DFT results

| Crystal | Symmetry | Case | Method | Remark | Result | experiment |
|---|---|---|---|---|---|---|
| WMn2Ge | P4/mmm, #123 | +1.5% biaxial strain in the (001) plane | DFT-r2SCAN | - | reflectance at 589 nm 63.61 %; refractive index at 589 nm 4.525; extinction coefficient at 589 nm 4.384; refractive index at 193 nm 1.583; extinction coefficient at 193 nm 2.949 | - |
| Li3CeSb2 | P-3m1 | - | DFT-PBEsol | - | reflectance at 589 nm 44.26 %; refractive index at 589 nm 3.542; extinction coefficient at 589 nm 2.188; refractive index at 193 nm 0.902; extinction coefficient at 193 nm 2.264 | - |
| CdPbSeTe | P4/nmm | at 1 GPa | MS-B86bl | doubtful | reflectance at 589 nm 55.96 %; refractive index at 589 nm 5.079; extinction coefficient at 589 nm 3.029 | - |
| Zn2CuGaSe4 | Pmm2 | - | DFT-PBEsol | - | reflectance at 589 nm 31.81 %; refractive index at 589 nm 3.221; extinction coefficient at 589 nm 1.038; refractive index at 193 nm 1.814; extinction coefficient at 193 nm 2.346 | - |
| L12 Pd3Sn | Pm-3m | -3% biaxial strain in the (111) plane | AK13 | - | reflectance at 589 nm 69.11 %; refractive index at 589 nm 2.866; extinction coefficient at 589 nm 4.709; refractive index at 193 nm 1.408; extinction coefficient at 193 nm 1.688 | - |
| ZrPtGe2 | P4/nmm, #129 | - | DFT-PBEsol | - | reflectance at 589 nm 64.47 %; refractive index at 589 nm 3.042; extinction coefficient at 589 nm 4.232; refractive index at 193 nm 1.661; extinction coefficient at 193 nm 2.319 | - |
| tetragonal TaRu | - | +0.5% biaxial strain in the (100) plane | TM | - | reflectance at 589 nm 50.84 %; refractive index at 589 nm 4.194; extinction coefficient at 589 nm 2.673; refractive index at 193 nm 1.261; extinction coefficient at 193 nm 3.193 | - |
| Cr3FeAl4 | P4/mmm, #123 | - | mBEEF | not the ground state | reflectance at 589 nm 47.41 %; refractive index at 589 nm 3.476; extinction coefficient at 589 nm 2.530; refractive index at 193 nm 2.385; extinction coefficient at 193 nm 2.073 | - |
| 3R graphite (carbon) | - | +1% uniaxial strain along [0001] | rev-vdW-DF2 | - | reflectance at 589 nm 27.96 %; refractive index at 589 nm 2.568; extinction coefficient at 589 nm 1.236; refractive index at 193 nm 0.942; extinction coefficient at 193 nm 0.420 | unstrained C (diamond, Fd-3m): refractive index 2.4 (visible) |
| CdZn3O4 | P-4m2 | -0.75% biaxial strain in the (001) plane | DFT-r2SCAN | - | reflectance at 589 nm 13.24 %; refractive index at 589 nm 2.000; extinction coefficient at 589 nm 0.470; refractive index at 193 nm 1.907; extinction coefficient at 193 nm 0.491 | - |
| PrMo2Si2C | P4/mmm | -2.25% biaxial strain in the (001) plane, other dimensions held | DFT-r2SCAN | - | reflectance at 589 nm 52.65 %; refractive index at 589 nm 3.204; extinction coefficient at 589 nm 3.064; refractive index at 193 nm 1.994; extinction coefficient at 193 nm 2.436 | - |
| Hf3InN | Pm-3m, #221 | on the lattice of Ti3InN | DFT-r2SCAN | - | reflectance at 589 nm 41.64 %; refractive index at 589 nm 3.066; extinction coefficient at 589 nm 2.117; refractive index at 193 nm 1.534; extinction coefficient at 193 nm 2.160 | - |
| TiMoNiCo5 | Pmm2, #25 | - | DFT-r2SCAN | doubtful | reflectance at 589 nm 61.72 %; refractive index at 589 nm 4.711; extinction coefficient at 589 nm 4.075; refractive index at 193 nm 0.882; extinction coefficient at 193 nm 2.252 | - |
| Mg4ZnTe5 | R-3m, #166 | - | DFT-PBEsol | - | reflectance at 589 nm 36.95 %; refractive index at 589 nm 4.033; extinction coefficient at 589 nm 0.505; refractive index at 193 nm 1.186; extinction coefficient at 193 nm 2.646 | - |
| Na2Cd2GeSn | P-6m2, #187 | on the lattice of Na2Zn2GeSn | DFT-PBEsol | - | reflectance at 589 nm 39.13 %; refractive index at 589 nm 2.529; extinction coefficient at 589 nm 2.041; refractive index at 193 nm 0.599; extinction coefficient at 193 nm 1.885 | - |
| K2BaPtO4 | I-4m2, #119 | +1% biaxial strain in the (001) plane | DFT-r2SCAN | - | reflectance at 589 nm 17.41 %; refractive index at 589 nm 1.262; extinction coefficient at 589 nm 0.998; refractive index at 193 nm 2.343; extinction coefficient at 193 nm 0.708 | - |
| Y2FeC | Immm | spins alternating (001) planes | DFT-PBEsol | - | reflectance at 589 nm 45.56 %; refractive index at 589 nm 2.006; extinction coefficient at 589 nm 2.388; refractive index at 193 nm 1.406; extinction coefficient at 193 nm 1.412 | - |
| hydrogen chloride (HCl) | Fm-3m, #225 | at 1.5 GPa | r²SCAN+rVV10 | - | reflectance at 589 nm 35.99 %; refractive index at 589 nm 3.665; extinction coefficient at 589 nm 1.069; refractive index at 193 nm 0.131; extinction coefficient at 193 nm 1.615 | - |
| LaAg4In | Cmmm | - | DFT-r2SCAN | - | reflectance at 589 nm 63.31 %; refractive index at 589 nm 1.601; extinction coefficient at 589 nm 3.269; refractive index at 193 nm 0.939; extinction coefficient at 193 nm 1.719 | - |
| V2Sn | Cmcm, #63 | - | DFT-PBEsol | doubtful: two programs disagree under PBEsol | reflectance at 589 nm 54.59 %; extinction coefficient at 589 nm 3.192 | - |
| Ti2SnO | P63/mmc, #194 | - | DFT-PBEsol | - | reflectance at 589 nm 50.45 %; refractive index at 589 nm 2.607; extinction coefficient at 589 nm 2.834; refractive index at 193 nm 0.983; extinction coefficient at 193 nm 2.150 | - |
| Ti3Pb | Pm-3m | - | v2-sregTM | - | reflectance at 589 nm 59.54 %; refractive index at 589 nm 2.820; extinction coefficient at 589 nm 3.645; refractive index at 193 nm 1.275; extinction coefficient at 193 nm 2.800 | - |
| W2MoS2Se2Te2 | P3m1, #156 | -3% biaxial strain in the (0001) plane | HLE17 | - | reflectance at 589 nm 39.64 %; refractive index at 589 nm 4.269; extinction coefficient at 589 nm 0.726; refractive index at 193 nm 1.675; extinction coefficient at 193 nm 2.130 | - |
| WMoPd4 | P4/mmm, #123 | +3% shear strain between [001] and [110] | r²SCAN+rVV10 | - | reflectance at 589 nm 62.56 %; refractive index at 589 nm 2.395; extinction coefficient at 589 nm 3.749; refractive index at 193 nm 1.082; extinction coefficient at 193 nm 2.418 | - |
| ZrNbCN | Pmma, #51 | +1% biaxial strain in the (001) plane | DFT-PBEsol | - | reflectance at 589 nm 36.08 %; refractive index at 589 nm 2.469; extinction coefficient at 589 nm 1.849; refractive index at 193 nm 2.107; extinction coefficient at 193 nm 2.279 | - |
| CaRuPtSi2 | I-4m2, #119 | - | r²SCAN+rVV10 | - | reflectance at 589 nm 52.37 %; refractive index at 589 nm 2.864; extinction coefficient at 589 nm 3.020; refractive index at 193 nm 1.874; extinction coefficient at 193 nm 1.725 | - |
| FeGe2 | I4/mcm | +1.5% uniaxial strain along [001] | DFT-r2SCAN | - | reflectance at 589 nm 54.96 %; refractive index at 589 nm 3.938; extinction coefficient at 589 nm 3.254; refractive index at 193 nm 1.225; extinction coefficient at 193 nm 2.993 | - |
| Ir7Hg | Fm-3m | -1.5% biaxial strain in the (111) plane | MVS | - | reflectance at 589 nm 75.05 %; refractive index at 589 nm 2.515; extinction coefficient at 589 nm 5.288; refractive index at 193 nm 1.064; extinction coefficient at 193 nm 1.823 | - |
| AuSbSn | R-3m, #166 | on the lattice of CuSbSn | AM05 | - | reflectance at 589 nm 72.64 %; refractive index at 589 nm 2.388; extinction coefficient at 589 nm 4.841; refractive index at 193 nm 0.851; extinction coefficient at 193 nm 2.082 | - |
| Sr2Pt4Si3 | I-4m2, #119 | -3% biaxial strain in the (100) plane | DFT-PBEsol | doubtful: the k-mesh, or the interpolation on it, may be too coarse | reflectance at 589 nm 48.45 %; refractive index at 589 nm 2.612; extinction coefficient at 589 nm 2.687 | - |
| Ga4NP3 | P3m1, #156 | +1% uniaxial strain along [1-100] | EV93 | - | reflectance at 589 nm 27.97 %; refractive index at 589 nm 3.231; extinction coefficient at 589 nm 0.205; refractive index at 193 nm 1.810; extinction coefficient at 193 nm 2.783 | - |
| Ca2CoZnO2S2 | P3m1, #156 | - | DFT-HSE06 | - | reflectance at 589 nm 12.56 %; refractive index at 589 nm 2.098; extinction coefficient at 589 nm 0.000; refractive index at 193 nm 2.693; extinction coefficient at 193 nm 0.992 | - |